Computed values

At the r2SCAN level, SrZn2InAl (I4mm) shows a width of the hyperbolic region of 0.00 eV and a mean imaginary part of the interband dielectric function from 800 to 2500 nm of 20. At the r2SCAN level, Ba9Mg4N (I4/m) shows a Ba 5p electron count per atom (filled states) of 6.0, a centroid of the occupied Ba 5p PDOS (E_F = 0) of -14.42 eV, a N 2p electron count per atom (filled states) of 4.8 and a centroid of the occupied N 2p PDOS (E_F = 0) of -1.89 eV. At the r2SCAN level, TaNiGe (P4/nmm) shows a computed band gap E_g of 0.00 eV. At the r²SCAN shifted to the HSE06 gap level, CmMnSbO (P4/nmm) shows a static refractive index n(0) of 3.25, a high-frequency dielectric constant of 10.6, a n at 589 nm of 3.99, a Δn(λ → ∞) of 0.191, a birefringence at 589 nm of 0.074 and an absorption threshold for vertical transitions at α = 1 μm⁻¹ of 1.35 eV. At the r²SCAN+SOC level, Ca8N4S (F-43m) shows a spin-splitting energy ΔE (VB) of 0.00 meV and a CB spin splitting of 0.00 meV. At the r2SCAN level, Ba2In3GaAl4 (P-4m2) shows a perceptual lightness L* of 82, a colour parameter a* of -1, a CIE 1976 b* coordinate of -3 and a CIELAB chroma C* of 3. According to r²SCAN+SOC, Rb2ScIO6 (R-3m) has a spin-splitting energy ΔE (VB) of 0.00 meV, a valence-band spin-splitting coefficient α of 0.00 eV Å, a CB spin splitting of 0.00 meV and a spin-splitting coefficient α for conduction electrons of 0.00 eV Å. At the r²SCAN+U shifted to the HSE06 gap level, Sr2CrAmO6 (P21/c) shows a static refractive index n(0) of 2.51, a high-frequency dielectric constant of 6.31, a n at 589 nm of 3.42, a Δn(λ → ∞) of 0.009, a birefringence at 589 nm of 0.100 and an absorption threshold for vertical transitions at α = 1 μm⁻¹ of 1.86 eV. At the r2SCAN level, La5Ni2Sn (I4/mcm) shows an elastic tensor component C11 of 57.1 GPa, an elastic tensor component C12 of 53.2 GPa, an elastic tensor component C13 of 34.0 GPa, an elastic tensor component C33 of 67.7 GPa, an elastic tensor component C44 of 3.5 GPa and an elastic tensor component C66 of 13.6 GPa. At the r²SCAN+rVV10 level, SrAs3 (C2/m) shows an energy spacing of the two uppermost valence bands of 0.63 eV. At the r2SCAN level, Sc5InGa3 (P63/mcm) shows a Ga 4s electron count per atom (filled states) of 1.3, a centroid of the occupied Ga 4s PDOS (E_F = 0) of -6.37 eV, a Ga 4p electron count per atom (filled states) of 2.6 and a centroid of the occupied Ga 4p PDOS (E_F = 0) of -1.99 eV. At the r2SCAN level, Ti3MnRh2Al3 (P-62m) shows a magnitude of the Mn quadrupole coupling constant of 20.2 MHz, a position of the highest-frequency peak in the manganese NQR spectrum of 6.07 MHz, an EFG V_zz (Rh) of 4.02 ×10²¹ V/m², a (V_xx − V_yy)/V_zz at the Rh site of 0.00, an EFG V_zz (Al) of 1.08 ×10²¹ V/m² and a (V_xx − V_yy)/V_zz at the Al site of 0.18. At the r²SCAN shifted to the HSE06 gap level, NaPb2NpO6 (P21/c) shows a computed absorption onset relative to the band gap of 0.07 eV, an absorption threshold for vertical transitions at α = 10 μm⁻¹ of 3.59 eV, an α at 589 nm (direct transitions only) of 0.00 per μm and a photovoltaic efficiency limit of a 0.5 μm film from direct optical transitions of 11.8 %. At the r²SCAN+rVV10 level, Sr2OIF (Cmme) shows a volume per atom of 24.2 Å3/atom. At the r2SCAN level, Ti6GeSi2 (P-62m) shows a ⟨q_Bader⟩(Ti) of 1.04 e, a ⟨q_Bader⟩(Ge) of -2.15 e and a ⟨q_Bader⟩(Si) of -2.05 e. At the r2SCAN level, Ta2FePt6 (C2/m) shows an abs(m_spin) on Fe (SOC) of 2.75 μ_B.